First-principles data

| Formula | System | Theory | Remark | Energy of the initial state relative to the neutral site alone and a free H atom [eV] | Energy of the transition state relative to the neutral site alone and a free H atom [eV] | Energy of the final state relative to the neutral site alone and a free H atom [eV] |
|---|---|---|---|---|---|---|
| O vacancy near the SiO2/Al0.25Ga0.75N interface, polar faces of Al0.25Ga0.75N | 1.1 Å into the amorphous SiO2 from interface 2, the N face, (000-1), of Al0.25Ga0.75N against SiO2, total charge 0, reaction: Si-Si + a free H atom → Si• + H-Si, or a bridge of H | DFT (r2SCAN) | one path at one site in one model; not checked against measurements | -0.03 | 0.36 | -1.27 |
| an O vacancy near the interface of SiO2 on the polar faces of GaN | 1.1 Å into the amorphous SiO2 from interface 2, the N face, (000-1), of GaN against SiO2, total charge 0, reaction: Si-Si + a free H atom → Si• + H-Si, or a bridge of H | RPBE | one path at one site in one model; not checked against measurements | 0.06 | 0.49 | -0.92 |